the gas-phase dissociative ionization e⁻ + PtF(acac) → PtF + acac⁺ (rearranged) + 2 e⁻, acac: acetylacetonato by PBE0-D3(BJ)//ωB97X-D3(BJ) (remark: not checked against measurements) => thermochemical threshold energy at 0 K 12.20 eV
the gas-phase dissociative ionization e⁻ + In(OH)(Me-amd)2 → In(Me-amd)2⁺ + OH + 2 e⁻, Me-amd: N,N'-dimethylacetamidinato by ωB97M-V//ωB97X-D3(BJ) (remark: not checked against measurements) => thermochemical threshold energy at 0 K 8.74 eV
gas-phase dissociative electron attachment e⁻ + ZrH(vinyl)3 → Zr(vinyl)3⁻ (rearranged) + H by B2GP-PLYP-D3(BJ)//ωB97X-D3(BJ) (remark: not checked against measurements; a ground state's spin is unsure) => thermochemical threshold energy at 0 K 2.46 eV
the gas-phase dissociative ionization e⁻ + YCp2(SH) → YCp2⁺ + SH + 2 e⁻ by B2GP-PLYP-D3(BJ)//ωB97X-D3(BJ) (remark: not checked against measurements) => thermochemical threshold energy at 0 K 9.06 eV
gas-phase dissociative ionization e⁻ + CrCp(OH) → Cr(OH) + Cp⁺ + 2 e⁻ by CCSD(T)//ωB97X-D3(BJ) (remark: not checked against measurements) => thermochemical threshold energy at 0 K 11.96 eV
gas-phase ion-pair formation e⁻ + S(OEt)2 → S(OEt)⁻ + OEt⁺ (rearranged) + e⁻ by CCSD(T)//ωB97X-D3(BJ) (remark: not checked against measurements) => thermochemical threshold energy at 0 K 7.39 eV
dissociative electron attachment to gas-phase WCl5(NiPr2) forming NiPr2⁻ and WCl5 by PBE0-D3(BJ)//ωB97X-D3(BJ) (remark: not checked against measurements) => thermochemical threshold energy at 0 K 1.20 eV
the gas-phase ion-pair formation e⁻ + SiF2(OSiMe3) → SiF(OSiMe3)⁺ + F⁻ + e⁻ by CCSD(T)//ωB97X-D3(BJ) (remark: not checked against measurements) => thermochemical threshold energy at 0 K 10.35 eV